Calculated properties

Zr4N5 (space group No. 12), face: (3 1 -2), rich: N | DFT (r2SCAN) | surface energy of the most stable (31−2) termination in the N-rich limit: 1.36 J m⁻² | work function Φ of the lowest-energy (31−2) surface termination at the N-rich limit: 2.51 eV